First-principles data

Within r2SCAN+rVV10, H2(ads) on surface-fluorinated monoclinic-phase HfO2(-111) with 18.3 F per 100 Å² (adsorbed as the whole molecule, 0.76 per square nanometre) (remark: the surface is metastable, as it has a lower form) is found to have a slab deformation energy of 0.01 eV, a deformation energy of the adsorbate of 0.00 eV, an interaction energy (E_int) of the distorted fragments, adsorbate and surface of -0.11 eV, a change in nonlocal dispersion energy on adsorption of -0.06 eV, an adsorption ΔZPE of 0.07 eV and a top harmonic vibrational wavenumber of the adsorbate of 4371 1/cm. Within HSE06 on r2SCAN geometries, an O atom (bonded to 2 In, 1 Ga and 1 Zn at 1.92 to 2.56 Å) in amorphous oxide with a metal composition of In:Ga:Zn = 2:1:1 (defect-free, melt-quenched sample 1) (remark: such values missed their lab check; a learned potential made the glass) is found to have a nuclear quadrupole coupling constant C_Q of ¹⁷O of 3.85 MHz. Within r2SCAN, an O atom (bonded to 1 Ga and 3 Zn; 3.84 Å from the defect) at interstitial H (charge -1; as H on metal; nearest metals Zn at 1.7 Å, Zn at 1.8 Å, Ga at 2.2 Å, Zn at 2.9 Å and Zn at 3.1 Å) in amorphous oxide with a metal composition of In:Ga:Zn = 1:1:2 (remark: not checked against measurements; a learned potential made the glass; usually not the lowest form at this charge; includes a lasting rearrangement of the glass; without the cell's charged background, about 0.2 eV higher per unit of positive charge; with the core hole its sign may differ) is found to have an O 1s binding energy shift without final-state effects, relative to the O average in the defect-free film of 0.42 eV and a change in the atom's initial-state O 1s binding energy on introducing the defect of -0.06 eV. Within harmonic transition-state theory on r2SCAN+rVV10//rev-vdW-DF2, the reaction CCHCH(O)CHCC* → CCHCH(O)CCC* + H* on Ru(10-11) (remark: the same calculation in rev-vdW-DF2 missed its lab check on barriers) is found to have a base-10 logarithm of the forward reaction rate constant in s⁻¹ at 200 °C of -1.1, a base-10 logarithm of the forward reaction rate constant in s⁻¹ at 300 °C of 1.6, a base-10 logarithm of the forward reaction rate constant in s⁻¹ at 400 °C of 3.4 and a log10 of the reverse rate constant in s⁻¹ at 300 °C, per site at unit coverages of 2.5. Within r2SCAN+rVV10, hydroxylated wurtzite ZnO(10-10) with 3.0 terminal OH, 3.0 bridging OH and 3.0 H2O per nm², with SiH2I2 adsorbed (adsorbed as the whole molecule, 0.75 per square nanometre) (remark: at best metastable, as a reacted form is lower in r2SCAN+rVV10) is found to have a sum of the net atomic Bader charges over the adsorbate of 0.16 e and an adsorption-induced vacuum level shift of 0.60 eV. Within HSE06, the V_N-Al_Si associate in β-Si3N4 (charge +1, spin 1/2, on the N site with 3 Si at a mean 1.73 Å, about Cs symmetry, nucleus: N with 3 Si at 1.69 to 1.77 Å, 1.69 Å from the atom with the most spin) (remark: this charge is never the stable one) is found to have a p contribution to the site's PAW-sphere spin magnetisation of 0.029 electrons. An O atom (bonded to 3 In and 1 Zn at 2.04 to 2.23 Å) in amorphous oxide with a metal composition of In:Ga:Zn = 4:2:3 (defect-free, melt-quenched sample 6) was studied in r2SCAN with semicore states (remark: such values missed their lab check; a learned potential made the glass), where its nuclear quadrupole coupling constant C_Q of ¹⁷O equals -1.25 MHz. a Si dangling bond backed by two Si and one O near the SiO2/Si0.75Ge0.25(001) interface, with the Si0.75Ge0.25 strained to Si (0.7 Å into the Si0.75Ge0.25 from interface 2, total charge 0, reaction: Si• + H2 → Si-H + H) was studied in r2SCAN+rVV10 (remark: one path at one site in one model; the released atom ends up bonded, not free; the same calculation in HSE06 missed its lab check), where its E_IS relative to neutral DB + H2(g) equals 0.42 eV, its transition-state energy, E_TS, with the bare neutral dangling bond and H2 in the gas phase as the energy zero equals 0.85 eV, its energy of the reaction-path end point relative to the neutral dangling bond and H2 at infinite separation equals 0.38 eV and its reaction energy for infinitely separated reactants and products equals 1.27 eV. Within r2SCAN+rVV10, the reaction Ru(chd)(CO)3 → C9H7O3Ru* + H* (by C-H scission, on the surface's metal atoms; Ru(chd)(CO)3 = tricarbonyl(1,3-cyclohexadiene)ruthenium) at a full inhibitor layer of butanal (bound by butanal → C4H7O* + ½ H2; 5.6 per nm²), less one molecule per cell, on bare TiN(100) (1.78 nm² cell) (remark: its electronic state is in doubt) is found to have a C–H distance between the reacting atoms in the transition state of 2.33 Å, a H–Ti distance between the reacting atoms in the transition state of 1.78 Å and a C–Ti distance between the reacting atoms in the transition state of 3.87 Å. the reaction CuCl* + B* → Cu* + BCl* on Cu(111) was studied in harmonic transition-state theory on RPBE//rev-vdW-DF2 (remark: the saddle is only one stage's, and another may be higher; DFT didn't follow the whole path), where its log10 of the reverse rate constant in s⁻¹ at 300 °C, per site at unit coverages equals 2.1. Within r2SCAN, a Zn atom (bonded to 5 O; 3.31 Å from the defect) at interstitial H (charge -1; as a hydroxyl; nearest metals Zn at 2.3 Å, In at 2.6 Å, Ga at 2.7 Å, In at 2.8 Å and Ga at 2.8 Å) in amorphous In-Ga-Zn oxide (In:Ga:Zn = 1:1:4) (remark: not checked against measurements; a learned potential made the glass; it may ionize in a larger cell; metals trap two of the electrons, and in HSE06 such forms are almost never as stable as charge +1; without the cell's charged background, about 0.2 eV higher per unit of positive charge; with the core hole its sign may differ) is found to have a Zn 1s binding energy shift without final-state effects, relative to the Zn average in the defect-free film of -0.23 eV and a change in the atom's initial-state Zn 1s binding energy on introducing the defect of -0.10 eV. The reaction Hf(NMe2)4 → Hf(NMe2)3* + NMe2* (Hf(NMe2)4 = tetrakis(dimethylamido)hafnium) at a full inhibitor layer of acetylacetone (enol) (bound by Hacac → C5H7O2* + ½ H2; 2.7 per nm²) on clean W(110) (in-plane cell area 1.48 nm²) was studied in r2SCAN+rVV10 (remark: not checked against measurements; an unconfirmed saddle; the inhibitors move aside, over an unknown barrier), where its E_TS relative to the separated reactants equals 1.17 eV, its E_a from the adsorbed state equals 1.96 eV and its shift of the transition-state energy by the inhibitor, inhibited less uninhibited surface, each at its best site equals 4.76 eV.